Relaxed structures from a DFT study of Gd on Ga's site in Ga3AlP4 (P-43m)

They can include metastable forms and reference structures, such as a clean host or a free molecule. Learned potentials proposed many of the starting structures, and made any amorphous part.

A periodic cell (Al6Ga17GdP24), relaxed in r2SCAN with forces of up to 0.14 eV/Å left:
48
Lattice="-5.4595 -5.4595 5.4595 -5.4595 5.4595 5.4595 -5.4595 0 -10.9189" pbc="T T T"
P -6.982 1.171 -6.666
Ga -8.142 -2.741 -5.485
Al -5.459 -0.061 -5.41
Ga -8.237 2.715 -5.431
P -9.406 -4.273 -4.242
P -4.084 1.347 -4.096
P -9.573 1.357 -4.071
P -6.82 -1.401 -4.046
Gd -10.925 -2.685 -2.716
Ga -5.455 -2.727 -2.676
Ga -2.729 -0.016 -2.731
Ga -8.123 0.057 -2.723
Ga -10.919 2.728 -2.728
P -12.263 1.358 -1.384
P -6.771 1.406 -1.365
P -9.55 4.084 -1.364
P -4.089 -1.358 -1.346
P -9.361 -1.178 -1.17
Al -5.454 0.003 0.004
Ga -8.185 2.724 -0.005
Ga -8.133 -2.735 0.062
Al -10.901 0.061 0.055
P -12.253 -1.397 1.336
P -6.825 4.101 1.345
P -6.797 -1.349 1.403
P -9.549 1.414 1.41
P -4.085 1.358 1.353
Ga -10.891 -2.723 2.699
Ga -13.596 -0.062 2.729
Ga -2.783 -0.065 2.727
Ga -8.184 0.016 2.73
Ga -5.456 2.737 2.676
Ga -5.48 -2.729 2.757
P -6.82 1.416 4.048
P -4.092 4.063 4.05
P -6.831 -4.115 4.092
P -4.123 -1.4 4.121
P -9.575 -1.346 4.056
P -12.288 1.356 4.104
Ga -8.239 -2.736 5.393
Al -5.471 0.06 5.405
Al -5.457 5.403 5.414
Al -10.922 0.002 5.455
Ga -8.188 2.724 5.462
P -7.005 -1.184 6.628
P -9.598 1.403 6.822
P -6.825 4.084 6.823
Ga -8.245 0.054 8.178

A periodic cell (Al6Ga17GdP24, charge +2), relaxed in r2SCAN with forces of up to 0.26 eV/Å left:
48
Lattice="-5.4595 -5.4595 5.4595 -5.4595 5.4595 5.4595 -5.4595 0 -10.9189" pbc="T T T"
P -7.038 1.008 -6.489
Ga -8.185 -2.753 -5.439
Ga -8.209 2.748 -5.376
Al -5.381 -0.148 -5.317
P -9.543 -4.145 -4.107
P -4.075 1.351 -4.079
P -12.239 4.078 -4.125
P -6.838 -1.452 -4.009
P -9.557 1.351 -4.043
Gd -11.487 -2.716 -2.768
Ga -8.173 -0.029 -2.694
Ga -2.709 -0.03 -2.742
Ga -10.928 2.746 -2.701
Ga -5.469 2.685 -2.744
P -14.947 -1.398 -1.41
P -4.079 -1.368 -1.374
P -12.27 1.359 -1.36
P -6.807 1.351 -1.352
P -9.534 4.061 -1.352
P -9.564 -1.358 -1.335
Ga -8.2 -2.741 -0.01
Al -16.316 -0.023 -0.033
Al -10.887 0.014 0.022
Al -5.433 -0.015 -0.012
Ga -8.164 2.708 0.002
P -6.825 -1.357 1.335
P -4.039 1.37 1.35
P -6.805 4.089 1.347
P -12.264 -1.364 1.38
P -9.541 1.381 1.377
Ga -5.504 -2.726 2.688
Ga -2.743 -0.098 2.678
Ga -13.65 -0.013 2.746
Ga -8.17 0.005 2.689
Ga -5.421 2.75 2.674
Ga -10.911 2.677 2.782
P -9.576 -1.339 4.029
P -6.819 1.419 4.016
P -6.789 -4.125 4.067
P -4.098 -1.42 4.077
P -12.298 1.337 4.116
Ga -8.22 -2.771 5.326
Al -5.35 0.116 5.326
Al -10.917 -0.003 5.447
Ga -8.16 2.745 5.429
P -7.089 -0.988 6.415
P -9.576 1.423 6.777
Ga -8.24 0.114 8.186

A periodic cell (Al6Ga17GdP24, charge -2), relaxed in r2SCAN with forces of up to 0.12 eV/Å left:
48
Lattice="-5.4595 -5.4595 5.4595 -5.4595 5.4595 5.4595 -5.4595 0 -10.9189" pbc="T T T"
P -9.567 -1.393 -6.805
P -6.983 1.173 -6.627
Ga -8.139 -2.758 -5.497
Al -5.454 -0.068 -5.396
Ga -8.251 2.708 -5.422
P -9.451 -4.226 -4.248
P -6.81 -1.429 -4.05
P -9.584 1.35 -4.062
P -4.088 1.353 -4.098
P -12.266 4.085 -4.101
Gd -10.944 -2.68 -2.661
Ga -5.447 -2.737 -2.667
Ga -8.13 0.031 -2.725
Ga -2.731 -0.014 -2.736
Ga -10.92 2.713 -2.727
P -12.257 1.344 -1.391
P -6.778 1.401 -1.368
P -9.564 4.085 -1.362
P -4.094 -1.341 -1.345
P -9.36 -1.183 -1.143
Al -5.45 0.009 0.004
Ga -8.189 2.736 -0.01
Ga -8.121 -2.733 0.067
Al -10.902 0.066 0.062
P -12.271 -1.382 1.337
P -6.825 4.115 1.346
P -6.775 -1.339 1.411
P -9.542 1.414 1.409
P -4.077 1.356 1.353
Ga -10.905 -2.714 2.689
Ga -2.76 -0.053 2.727
Ga -13.634 -0.031 2.717
Ga -8.183 0.004 2.728
Ga -5.461 2.734 2.667
Ga -5.465 -2.727 2.763
P -6.823 1.415 4.048
P -6.827 -4.116 4.086
P -9.591 -1.338 4.054
P -12.294 1.348 4.104
P -4.095 4.052 4.05
Ga -8.237 -2.734 5.384
Al -5.463 0.06 5.391
Al -5.459 5.406 5.4
Al -10.925 0.004 5.455
Ga -8.18 2.743 5.455
P -6.973 -1.213 6.608
P -9.587 1.399 6.815
Ga -8.228 0.026 8.158

A periodic cell (Al6Ga17GdP24, charge -2, atomic moments summing to 0.7 μB), relaxed in r2SCAN with forces of up to 0.15 eV/Å left:
48
Lattice="-5.4595 -5.4595 5.4595 -5.4595 5.4595 5.4595 -5.4595 0 -10.9189" pbc="T T T"
P -9.579 -1.405 -6.794
P -7.017 1.169 -6.637
Ga -8.124 -2.744 -5.497
Al -5.458 -0.054 -5.415
Ga -8.26 2.719 -5.415
P -9.42 -4.213 -4.231
P -6.806 -1.408 -4.055
P -9.591 1.348 -4.056
P -4.082 1.353 -4.102
P -12.277 4.091 -4.094
Gd -10.962 -2.693 -2.66
Ga -5.444 -2.736 -2.678
Ga -8.123 0.041 -2.731
Ga -2.731 -0.014 -2.735
Ga -10.921 2.727 -2.724
P -12.25 1.338 -1.397
P -6.768 1.408 -1.369
P -9.556 4.096 -1.368
P -4.091 -1.352 -1.345
P -9.342 -1.199 -1.175
Al -10.887 0.045 0.034
Al -5.451 0.012 0.003
Ga -8.182 2.732 -0.016
Ga -8.11 -2.736 0.07
P -12.259 -1.39 1.321
P -6.824 4.106 1.346
P -6.776 -1.341 1.41
P -9.541 1.408 1.396
P -4.085 1.363 1.353
Ga -10.897 -2.718 2.691
Ga -2.784 -0.066 2.725
Ga -13.609 -0.045 2.713
Ga -8.179 0.02 2.727
Ga -5.461 2.735 2.683
Ga -5.471 -2.734 2.759
P -9.588 -1.337 4.046
P -6.834 -4.116 4.088
P -12.285 1.353 4.102
P -6.817 1.406 4.061
P -4.1 4.069 4.065
Ga -8.249 -2.738 5.375
Al -5.469 0.036 5.42
Al -5.454 5.426 5.429
Al -10.923 0.004 5.452
Ga -8.183 2.731 5.461
P -7.003 -1.218 6.629
P -9.597 1.401 6.814
Ga -8.238 0.038 8.168

A periodic cell (Al6Ga17GdP24, charge -1, atomic moments summing to 0.3 μB), relaxed in r2SCAN with forces of up to 0.14 eV/Å left:
48
Lattice="-5.4595 -5.4595 5.4595 -5.4595 5.4595 5.4595 -5.4595 0 -10.9189" pbc="T T T"
P -9.577 -1.399 -6.8
P -6.978 1.175 -6.652
Ga -8.14 -2.749 -5.488
Al -5.454 -0.063 -5.406
Ga -8.241 2.709 -5.428
P -9.425 -4.252 -4.246
P -9.576 1.355 -4.065
P -4.083 1.35 -4.098
P -6.812 -1.412 -4.049
Gd -10.934 -2.684 -2.698
Ga -5.452 -2.732 -2.672
Ga -8.126 0.042 -2.723
Ga -2.73 -0.014 -2.732
Ga -10.919 2.722 -2.728
P -12.261 1.353 -1.389
P -6.774 1.405 -1.367
P -9.553 4.083 -1.363
P -4.093 -1.348 -1.346
P -9.365 -1.182 -1.159
Al -5.453 0.007 0.004
Ga -8.186 2.73 -0.005
Ga -8.128 -2.733 0.061
Al -10.903 0.063 0.057
P -12.259 -1.394 1.336
P -6.824 4.11 1.347
P -6.789 -1.343 1.407
P -9.547 1.413 1.409
P -4.081 1.355 1.355
Ga -10.894 -2.719 2.695
Ga -13.612 -0.05 2.72
Ga -2.772 -0.06 2.73
Ga -8.184 0.012 2.73
Ga -5.458 2.736 2.672
Ga -5.477 -2.727 2.761
P -6.82 1.415 4.049
P -6.83 -4.115 4.092
P -9.581 -1.341 4.056
P -12.291 1.349 4.103
P -4.095 4.057 4.052
Ga -8.238 -2.736 5.392
Al -5.466 0.06 5.4
Al -5.46 5.404 5.41
Al -10.922 0.004 5.455
Ga -8.186 2.731 5.457
P -6.993 -1.193 6.618
P -9.595 1.403 6.821
P -6.82 4.082 6.82
Ga -8.241 0.042 8.171

A periodic cell (Al6Ga17GdP24, charge +1, atomic moments summing to 0.6 μB), relaxed in r2SCAN with forces of up to 0.13 eV/Å left:
48
Lattice="-5.4595 -5.4595 5.4595 -5.4595 5.4595 5.4595 -5.4595 0 -10.9189" pbc="T T T"
P -9.55 -1.4 -6.812
P -6.912 1.247 -6.752
Ga -8.163 -2.775 -5.477
Al -5.459 -0.045 -5.452
Ga -8.239 2.687 -5.454
P -9.501 -4.184 -4.159
P -6.811 -1.409 -4.084
P -9.582 1.325 -4.076
P -4.094 1.333 -4.093
Ga -8.093 0.053 -2.761
Ga -5.456 -2.724 -2.68
Ga -2.729 -0.031 -2.734
Ga -10.921 2.717 -2.732
Gd -10.887 -2.409 -2.644
P -4.088 -1.368 -1.35
P -12.271 1.323 -1.398
P -6.77 1.399 -1.358
P -9.554 4.068 -1.37
P -9.214 -1.084 -1.017
Al -5.45 -0.012 0.008
Ga -8.186 2.724 -0.014
Ga -8.088 -2.801 0.102
Al -10.944 0.069 0.093
P -12.298 -1.401 1.34
P -6.828 4.092 1.345
P -6.773 -1.358 1.425
P -4.094 1.349 1.361
P -9.536 1.409 1.407
Ga -10.905 -2.724 2.682
Ga -2.75 -0.053 2.716
Ga -13.646 -0.038 2.724
Ga -8.183 -0.001 2.732
Ga -5.459 2.734 2.683
Ga -5.459 -2.747 2.767
P -9.591 -1.362 4.036
P -6.832 -4.126 4.083
P -12.283 1.343 4.089
P -6.829 1.401 4.055
P -4.108 4.067 4.074
Ga -8.272 -2.785 5.361
Al -10.922 -0.017 5.445
Al -5.463 0.032 5.383
Al -5.472 5.422 5.446
Ga -8.188 2.715 5.463
P -7.057 -1.208 6.565
P -9.598 1.387 6.807
P -6.827 4.064 6.821
Ga -8.263 0.024 8.17

A periodic cell (Al6Ga17GdP24, charge +1, atomic moments summing to 0.6 μB), relaxed in r2SCAN with forces of up to 0.18 eV/Å left:
48
Lattice="-5.4595 -5.4595 5.4595 -5.4595 5.4595 5.4595 -5.4595 0 -10.9189" pbc="T T T"
P -6.913 1.243 -6.769
Ga -8.153 -2.729 -5.535
Ga -8.215 2.714 -5.481
Al -5.485 -0.041 -5.442
P -9.382 -4.358 -4.358
P -6.849 -1.398 -4.075
P -4.102 1.343 -4.103
P -9.569 1.361 -4.11
Ga -8.117 0.099 -2.765
Ga -10.909 2.74 -2.762
Gd -10.598 -2.694 -2.672
Ga -5.471 -2.712 -2.691
Ga -2.735 -0.021 -2.743
P -6.847 -4.103 -1.378
P -4.098 -1.361 -1.363
P -12.266 1.357 -1.425
P -6.778 1.417 -1.361
P -9.566 4.082 -1.369
P -9.271 -1.025 -1.036
Al -5.452 0 -0.012
Ga -8.194 2.735 -0.004
Ga -8.124 -2.764 0.082
Al -10.971 0.109 0.091
P -12.259 -1.412 1.337
P -4.086 1.348 1.334
P -6.829 4.094 1.348
P -6.789 -1.344 1.401
P -9.548 1.423 1.418
Ga -5.456 -2.754 2.736
Ga -10.875 -2.719 2.714
Ga -13.615 -0.08 2.722
Ga -8.192 0.006 2.735
Ga -2.76 -0.043 2.694
Ga -5.463 2.7 2.667
P -4.094 4.036 4.015
P -6.836 -4.111 4.066
P -9.556 -1.354 4.08
P -4.113 -1.38 4.085
P -6.83 1.39 4.059
Al -5.503 5.357 5.349
Ga -8.203 -2.745 5.419
Al -10.932 -0.008 5.449
Al -5.484 0.024 5.412
Ga -8.202 2.715 5.444
P -6.893 -1.303 6.724
P -9.578 1.371 6.802
P -6.835 4.069 6.799
Ga -8.222 0.004 8.152

A periodic cell (Al12Ga35GdP48), relaxed in r2SCAN:
96
Lattice="5.4595 10.9189 5.4595 5.4595 5.4595 -10.9189 -5.4595 10.9189 -5.4595" pbc="T T T"
Ga 2.725 10.921 -13.648
Ga -0.002 13.648 -13.648
P 1.364 15.018 -12.284
Ga 2.725 13.646 -10.92
Al -0.017 16.325 -10.87
Ga 2.778 19.112 -10.872
P 3.937 9.713 -9.706
P 1.332 12.311 -9.569
P 4.092 15.008 -9.555
P 1.361 17.739 -9.561
P 6.819 17.739 -9.554
P -1.38 14.986 -9.517
P 4.121 20.479 -9.526
Gd 5.465 8.171 -8.175
Ga -2.721 10.924 -8.195
Ga 2.676 10.968 -8.193
Ga 0 13.65 -8.19
Ga 5.459 13.639 -8.189
Ga 2.729 16.375 -8.19
Ga 0.002 19.105 -8.189
Ga 5.458 19.099 -8.188
Ga 2.727 21.841 -8.186
P -1.323 12.271 -6.851
P 6.794 20.476 -6.853
P 1.363 9.55 -6.826
P 4.094 12.277 -6.819
P 1.366 15.008 -6.832
P 6.823 15.009 -6.827
P 4.095 17.737 -6.825
P 9.552 17.738 -6.822
P 1.365 20.472 -6.824
P 4.092 23.205 -6.822
P 6.992 9.733 -6.662
P 3.912 6.653 -6.649
Al 0.005 10.91 -5.458
Ga -2.673 13.643 -5.517
Ga 2.728 13.647 -5.46
Ga 8.191 13.646 -5.458
Al 0.003 16.365 -5.471
Al 5.453 16.366 -5.46
Ga 2.732 19.102 -5.464
Ga 8.141 19.111 -5.506
Al 5.453 21.833 -5.464
Al -0.011 5.46 -5.445
Ga 2.671 8.184 -5.399
Al 5.47 10.963 -5.405
P -3.926 12.118 -4.273
P 1.329 6.814 -4.054
P -1.333 9.526 -4.105
P 4.09 9.555 -4.09
P 1.362 12.283 -4.099
P 6.818 12.324 -4.055
P -1.362 15.013 -4.1
P 4.089 15.008 -4.092
P 9.55 15.017 -4.095
P 1.364 17.729 -4.116
P 6.815 17.739 -4.103
P 4.094 20.471 -4.099
Ga 0.024 19.109 -2.76
Ga 2.728 5.457 -2.722
Ga -0.005 8.19 -2.722
Ga -2.679 10.869 -2.735
Ga 2.719 10.913 -2.726
Ga 0.001 13.645 -2.728
Ga 5.43 13.646 -2.702
Ga 8.127 16.323 -2.725
Ga -2.668 16.433 -2.729
Ga 2.727 16.378 -2.735
Ga 5.454 19.102 -2.731
P 1.362 4.092 -1.367
P 4.098 6.823 -1.363
P -1.375 6.852 -1.385
P 1.359 9.55 -1.363
P -1.361 12.279 -1.362
P 4.078 12.268 -1.358
P 1.365 15.014 -1.368
P 4.092 17.737 -1.364
P -1.318 17.781 -1.365
P 1.381 20.448 -1.408
P 6.78 14.988 -1.345
Al 0.009 21.783 -0.051
Al -0.012 5.497 -0.044
Ga 2.729 8.186 -0.003
Al 0.002 10.911 0.003
Al 5.457 10.913 -0.001
Ga 2.722 13.643 0.001
Ga 8.184 13.644 0.006
Al 0.006 16.375 0.001
Ga 2.731 19.105 -0.004
P 1.364 6.819 1.357
P 4.093 9.551 1.358
P 6.818 12.279 1.363
P 4.083 15.011 1.368
P 1.363 17.746 1.361
Ga 2.731 10.913 2.727
Ga 5.454 13.645 2.729

A periodic cell (Al12Ga35GdP48, charge -1, atomic moments summing to 0.3 μB), relaxed in r2SCAN:
96
Lattice="5.4595 10.9189 5.4595 5.4595 5.4595 -10.9189 -5.4595 10.9189 -5.4595" pbc="T T T"
Ga 2.727 10.919 -13.644
Ga -0.001 13.647 -13.646
P 1.364 15.013 -12.28
Ga -2.733 13.643 -10.911
Ga 2.725 13.638 -10.918
Al -0.018 16.324 -10.885
Al 5.458 16.364 -10.915
Ga 2.783 19.107 -10.87
P 3.92 9.731 -9.726
P 1.327 12.315 -9.56
P 4.094 15.005 -9.555
P 1.358 17.737 -9.566
P 6.817 17.734 -9.552
P -1.376 14.992 -9.521
P 4.125 20.478 -9.524
Gd 5.468 8.238 -8.177
Ga -2.716 10.919 -8.194
Ga 2.671 10.96 -8.188
Ga 5.458 13.633 -8.187
Ga -0.006 13.652 -8.185
Ga 2.728 16.371 -8.193
Ga 0.001 19.099 -8.191
Ga 5.458 19.095 -8.185
Ga 2.727 21.84 -8.184
P 6.792 20.474 -6.85
P 1.362 9.542 -6.821
P -1.32 12.27 -6.845
P 4.096 12.274 -6.818
P 1.367 15.008 -6.829
P 6.822 15.005 -6.825
P 4.097 17.732 -6.824
P 9.556 17.736 -6.815
P 1.364 20.469 -6.824
P 4.096 23.206 -6.819
P 3.941 6.662 -6.683
P 7.012 9.751 -6.641
Al 0.01 10.903 -5.46
Ga -2.683 13.622 -5.5
Ga 2.731 13.639 -5.461
Ga 8.193 13.638 -5.456
Al 0 16.36 -5.471
Al 5.454 16.36 -5.457
Ga 2.735 19.098 -5.463
Ga 8.139 19.104 -5.502
Al 5.456 21.833 -5.461
Al -0.015 5.457 -5.439
Ga 2.683 8.16 -5.412
Al 5.465 10.954 -5.402
P -3.95 12.121 -4.235
P 1.334 6.808 -4.052
P -1.321 9.523 -4.108
P 4.09 9.545 -4.097
P 1.364 12.28 -4.098
P 6.809 12.323 -4.053
P -1.356 15.006 -4.104
P 4.09 15.004 -4.091
P 9.551 15.012 -4.095
P 1.362 17.728 -4.117
P 6.817 17.73 -4.098
P 4.1 20.468 -4.101
Ga 0.027 19.109 -2.758
Ga 2.728 5.445 -2.713
Ga 0.002 8.185 -2.725
Ga -2.681 10.856 -2.735
Ga 2.72 10.897 -2.727
Ga 0.002 13.636 -2.726
Ga 5.424 13.641 -2.693
Ga 8.135 16.312 -2.716
Ga -2.658 16.425 -2.73
Ga 2.728 16.374 -2.733
Ga 5.457 19.095 -2.73
P 1.36 4.082 -1.358
P 4.099 6.824 -1.363
P -1.368 6.855 -1.386
P 1.356 9.545 -1.357
P -1.36 12.274 -1.361
P 4.075 12.261 -1.357
P 1.365 15.011 -1.366
P 4.093 17.736 -1.362
P -1.311 17.781 -1.367
P 1.379 20.456 -1.403
P 6.77 14.986 -1.336
Al -0.01 5.492 -0.047
Ga 2.728 8.178 0.002
Al 5.456 10.909 0
Ga 2.722 13.636 0.003
Al 0.006 16.373 0.001
Ga 2.733 19.105 -0.003
Al 0.01 21.784 -0.034
P 1.364 6.814 1.361
P 4.095 9.549 1.357
P 6.818 12.278 1.364
P 4.082 15.008 1.369
P 1.363 17.746 1.362
Ga 2.734 10.91 2.732
Ga 5.452 13.639 2.732

A periodic cell (Al6Ga17GdP24, charge +1, net moment 1 μB), relaxed in HSE06 with forces of up to 0.18 eV/Å left:
48
Lattice="-5.4595 -5.4595 5.4595 -5.4595 5.4595 5.4595 -5.4595 0 -10.9189" pbc="T T T"
P -6.892 1.253 -6.767
Ga -8.176 -2.778 -5.473
Al -5.464 -0.043 -5.451
Ga -8.232 2.679 -5.466
P -9.519 -4.175 -4.147
P -6.808 -1.42 -4.088
P -9.587 1.337 -4.08
P -4.098 1.329 -4.092
P -12.279 4.084 -4.096
Ga -8.096 0.052 -2.779
Ga -5.454 -2.729 -2.68
Ga -2.726 -0.032 -2.735
Ga -10.927 2.723 -2.733
Gd -10.867 -2.426 -2.632
P -4.083 -1.371 -1.35
P -12.275 1.333 -1.398
P -6.784 1.392 -1.355
P -9.563 4.083 -1.379
P -9.206 -1.07 -1.008
Al -5.449 -0.014 0.001
Ga -8.196 2.736 -0.022
Ga -8.087 -2.808 0.102
Al -10.96 0.069 0.091
P -12.298 -1.414 1.339
P -6.827 4.092 1.337
P -6.784 -1.345 1.419
P -4.094 1.341 1.356
P -9.537 1.404 1.395
Ga -10.906 -2.729 2.688
Ga -13.647 -0.037 2.712
Ga -8.186 0.008 2.741
Ga -2.753 -0.049 2.723
Ga -5.461 2.731 2.676
Ga -5.47 -2.749 2.759
P -9.59 -1.364 4.047
P -6.833 -4.129 4.087
P -4.102 -1.407 4.103
P -12.283 1.334 4.085
P -6.822 1.404 4.061
P -4.112 4.057 4.072
Ga -8.262 -2.781 5.373
Al -10.918 -0.012 5.449
Al -5.462 0.029 5.388
Al -5.463 5.426 5.441
Ga -8.179 2.721 5.472
P -7.032 -1.219 6.591
P -9.59 1.387 6.813
Ga -8.261 0.018 8.176

A periodic cell (Al6Ga17GdP24), relaxed in HSE06 with forces of up to 0.15 eV/Å left:
48
Lattice="-5.4595 -5.4595 5.4595 -5.4595 5.4595 5.4595 -5.4595 0 -10.9189" pbc="T T T"
P -6.962 1.182 -6.674
Ga -8.144 -2.748 -5.484
Al -5.457 -0.059 -5.407
Ga -8.234 2.712 -5.434
P -9.426 -4.262 -4.233
P -4.077 1.348 -4.101
P -9.577 1.359 -4.07
P -6.819 -1.405 -4.049
Gd -10.924 -2.685 -2.715
Ga -5.455 -2.726 -2.673
Ga -2.728 -0.017 -2.731
Ga -8.126 0.053 -2.727
Ga -10.917 2.735 -2.729
P -12.257 1.359 -1.388
P -6.779 1.406 -1.365
P -9.551 4.092 -1.363
P -4.092 -1.354 -1.341
P -9.378 -1.185 -1.185
Al -5.46 0.005 0.004
Ga -8.189 2.729 -0.003
Ga -8.133 -2.731 0.053
Al -10.907 0.055 0.053
P -12.253 -1.404 1.34
P -6.822 4.106 1.34
P -6.799 -1.35 1.404
P -9.558 1.412 1.406
P -4.085 1.35 1.355
Ga -10.889 -2.73 2.701
Ga -13.601 -0.058 2.724
Ga -2.776 -0.063 2.733
Ga -8.185 0.02 2.729
Ga -5.458 2.734 2.672
Ga -5.482 -2.733 2.757
P -4.096 4.056 4.05
P -6.838 -4.111 4.098
P -4.123 -1.405 4.12
P -9.572 -1.348 4.054
P -12.287 1.35 4.104
P -6.814 1.413 4.052
Ga -8.239 -2.731 5.404
Al -5.466 0.056 5.406
Al -5.457 5.405 5.409
Al -10.914 0.004 5.455
Ga -8.183 2.729 5.461
P -6.99 -1.189 6.643
P -9.591 1.404 6.822
P -6.821 4.091 6.822
Ga -8.244 0.051 8.184

A periodic cell (Al6Ga17GdP24, charge -1, net moment 1 μB), relaxed in HSE06 with forces of up to 0.11 eV/Å left:
48
Lattice="-5.4595 -5.4595 5.4595 -5.4595 5.4595 5.4595 -5.4595 0 -10.9189" pbc="T T T"
P -9.573 -1.399 -6.795
P -6.963 1.18 -6.657
Ga -8.142 -2.757 -5.485
Al -5.453 -0.06 -5.401
Ga -8.24 2.705 -5.433
P -9.441 -4.246 -4.238
P -6.817 -1.413 -4.051
P -9.58 1.354 -4.07
P -4.078 1.351 -4.099
P -12.27 4.093 -4.095
Gd -10.932 -2.686 -2.697
Ga -5.455 -2.729 -2.671
Ga -8.129 0.046 -2.725
Ga -2.729 -0.02 -2.732
Ga -10.919 2.72 -2.728
P -12.256 1.349 -1.386
P -6.777 1.404 -1.364
P -9.56 4.093 -1.366
P -4.093 -1.35 -1.341
P -9.377 -1.188 -1.173
Al -5.457 0.003 0.006
Ga -8.192 2.736 -0.01
Ga -8.132 -2.73 0.053
Al -10.901 0.061 0.059
P -12.263 -1.393 1.333
P -6.823 4.109 1.341
P -6.79 -1.349 1.408
P -9.548 1.416 1.409
P -4.081 1.35 1.352
Ga -10.899 -2.722 2.691
Ga -2.769 -0.057 2.733
Ga -13.615 -0.045 2.717
Ga -8.184 0.011 2.729
Ga -5.458 2.734 2.67
Ga -5.473 -2.728 2.765
P -6.836 -4.111 4.094
P -9.582 -1.347 4.053
P -12.29 1.346 4.104
P -6.822 1.418 4.05
P -4.095 4.054 4.051
Ga -8.236 -2.729 5.401
Al -5.467 0.06 5.398
Al -5.459 5.408 5.404
Al -10.918 0.002 5.453
Ga -8.179 2.739 5.465
P -6.977 -1.199 6.632
P -9.591 1.402 6.819
Ga -8.238 0.041 8.173

A periodic cell (Al6Ga17GdP24, charge +2), relaxed in HSE06:
48
Lattice="-5.4595 -5.4595 5.4595 -5.4595 5.4595 5.4595 -5.4595 0 -10.9189" pbc="T T T"
P -7.042 1.012 -6.49
Ga -8.184 -2.761 -5.431
Ga -8.205 2.761 -5.376
Al -5.384 -0.148 -5.316
P -9.555 -4.134 -4.096
P -4.074 1.353 -4.082
P -12.229 4.075 -4.129
P -6.836 -1.453 -4.009
P -9.551 1.346 -4.048
Gd -11.487 -2.714 -2.775
Ga -8.174 -0.036 -2.69
Ga -2.709 -0.028 -2.742
Ga -10.92 2.743 -2.703
Ga -5.462 2.683 -2.738
P -14.955 -1.4 -1.41
P -9.574 -1.373 -1.353
P -4.08 -1.364 -1.371
P -6.808 1.349 -1.354
P -12.26 1.356 -1.356
P -9.535 4.069 -1.356
Ga -8.204 -2.736 -0.015
Al -16.31 -0.019 -0.028
Al -10.875 0.006 0.015
Al -5.437 -0.015 -0.011
Ga -8.169 2.709 -0.003
P -6.826 -1.359 1.333
P -6.81 4.088 1.345
P -12.251 -1.357 1.387
P -9.546 1.38 1.374
P -4.048 1.363 1.353
Ga -5.5 -2.721 2.689
Ga -2.739 -0.099 2.671
Ga -13.651 -0.005 2.742
Ga -8.172 0.004 2.686
Ga -5.427 2.748 2.671
Ga -10.908 2.68 2.786
P -9.57 -1.334 4.041
P -6.825 1.418 4.016
P -6.781 -4.127 4.069
P -4.088 -1.42 4.083
P -12.298 1.339 4.118
Ga -8.222 -2.786 5.332
Al -5.35 0.119 5.318
Ga -8.162 2.745 5.432
Al -10.924 -0.003 5.451
P -7.099 -0.98 6.405
P -9.578 1.417 6.777
Ga -8.243 0.116 8.195

A periodic cell (Al6Ga17GdP24, charge -2), relaxed in HSE06 with forces of up to 0.11 eV/Å left:
48
Lattice="-5.4595 -5.4595 5.4595 -5.4595 5.4595 5.4595 -5.4595 0 -10.9189" pbc="T T T"
P -9.56 -1.395 -6.797
P -6.968 1.175 -6.633
Ga -8.137 -2.764 -5.49
Al -5.447 -0.066 -5.395
Ga -8.25 2.701 -5.429
P -9.47 -4.217 -4.246
P -6.811 -1.424 -4.05
P -9.585 1.35 -4.063
P -12.262 4.092 -4.096
Gd -10.941 -2.688 -2.659
Ga -5.453 -2.736 -2.664
Ga -8.134 0.034 -2.724
Ga -2.73 -0.019 -2.734
Ga -10.921 2.711 -2.724
P -12.256 1.339 -1.389
P -6.782 1.403 -1.366
P -9.562 4.093 -1.369
P -4.095 -1.342 -1.341
P -9.376 -1.187 -1.152
Al -5.459 0.004 0.005
Ga -8.195 2.74 -0.012
Ga -8.125 -2.733 0.055
Al -10.903 0.068 0.068
P -12.278 -1.384 1.332
P -4.079 1.35 1.348
P -6.823 4.116 1.34
P -9.539 -4.105 1.36
P -6.781 -1.347 1.412
P -9.543 1.419 1.412
Ga -10.909 -2.717 2.682
Ga -13.638 -0.022 2.707
Ga -8.182 0.007 2.729
Ga -2.76 -0.049 2.729
Ga -5.46 2.735 2.665
Ga -5.461 -2.724 2.768
P -9.589 -1.345 4.049
P -6.823 1.42 4.05
P -6.833 -4.11 4.088
P -12.293 1.337 4.105
P -4.096 4.051 4.05
Ga -8.235 -2.729 5.392
Al -5.46 0.061 5.388
Al -5.463 5.409 5.396
Al -10.915 0.001 5.454
Ga -8.177 2.749 5.461
P -6.954 -1.22 6.615
P -9.582 1.398 6.819
Ga -8.223 0.02 8.159

A periodic cell (Al6Ga17GdP24, charge +1, net moment 1 μB), relaxed in DD-RSH-CAM:
48
Lattice="-5.4595 -5.4595 5.4595 -5.4595 5.4595 5.4595 -5.4595 0 -10.9189" pbc="T T T"
P -9.56 -1.397 -6.809
P -6.89 1.25 -6.765
Ga -8.176 -2.78 -5.477
Al -5.464 -0.046 -5.453
Ga -8.236 2.679 -5.466
P -9.525 -4.182 -4.154
P -6.811 -1.416 -4.094
P -9.593 1.329 -4.085
P -4.106 1.322 -4.094
Ga -8.092 0.058 -2.783
Ga -5.46 -2.725 -2.679
Ga -2.728 -0.034 -2.734
Ga -10.927 2.722 -2.733
Gd -10.849 -2.41 -2.615
P -12.274 1.325 -1.398
P -6.775 1.391 -1.352
P -9.564 4.08 -1.373
P -4.09 -1.368 -1.347
P -9.192 -1.048 -0.988
Al -5.449 -0.013 0.003
Ga -8.192 2.733 -0.019
Ga -8.088 -2.816 0.105
Al -10.963 0.075 0.095
P -12.3 -1.407 1.332
P -6.825 4.097 1.335
P -6.779 -1.346 1.416
P -4.097 1.341 1.355
P -9.541 1.406 1.397
Ga -10.908 -2.724 2.685
Ga -2.751 -0.05 2.717
Ga -13.651 -0.04 2.714
Ga -8.187 0.006 2.738
Ga -5.461 2.733 2.676
Ga -5.465 -2.748 2.762
P -9.59 -1.362 4.049
P -6.828 -4.133 4.086
P -12.283 1.329 4.085
P -6.822 1.402 4.059
P -4.112 4.061 4.073
Ga -8.259 -2.783 5.372
Al -10.919 -0.014 5.447
Al -5.468 0.029 5.386
Al -5.467 5.421 5.438
Ga -8.183 2.72 5.468
P -7.022 -1.225 6.594
P -9.597 1.383 6.806
P -6.819 4.08 6.818
Ga -8.262 0.017 8.171
